DFT results

Within TPSS, Ge2SiC in Cm is found to have a density of states within about 0.2 eV of the Fermi level of 0.056 states/eV per atom. O<sub>8</sub>Si<sub>3</sub>Sn in P2/m (+1.6% equibiaxial strain in (001), other strain components zero) was studied in MACE-MPA-0 (machine-learned potential), where its energy relative to the unstrained cell equals 8.575 meV/atom and its mean in-plane stress, positive in tension equals 9.095 GPa. Within PBE, Al<sub>5</sub>As<sub>5</sub>Ga<sub>2</sub>P<sub>2</sub> in R3m (-4.5% strain applied along the [1-100] axis) is found to have a mean transverse strain of 1.143 %. I<sub>2</sub>In<sub>2</sub>P<sub>2</sub>Zn in R3m was studied in rVV10, where its volume equals 31.0 Å³ per atom.